Calculated properties

At the DFT-HSE06 level, tetragonal AcOsSiH in No. 129 shows a theoretical band gap with SOC of 0.00 eV.

At the r2SCAN+rVV10 level, cubic GaCm<sub>3</sub>Br<sub>3</sub> in No. 221 shows a theoretical band gap with SOC of 0.00 eV.

According to DFT-r2SCAN, tetragonal HfCoGa<sub>2</sub> in No. 107 has a theoretical band gap with SOC of 0.00 eV.

At the DFT-r2SCAN level, cubic Ti<sub>3</sub>SnH in No. 221 shows a theoretical band gap with SOC of 0.00 eV.

According to DFT-HSE06, monoclinic TaNi<sub>2</sub>TeSe<sub>2</sub> in No. 11 has a theoretical band gap with SOC of 0.00 eV.

According to DFT-r2SCAN, Cu3Te2S in Cmcm has a theoretical band gap with SOC of 0.00 eV.

At the DFT-HSE06 level, orthorhombic Pd<sub>3</sub>BiP in No. 74 shows a theoretical band gap with SOC of 0.00 eV.

According to DFT-r2SCAN, NbMnNiIr in Pmmm has a theoretical band gap with SOC of 0.00 eV.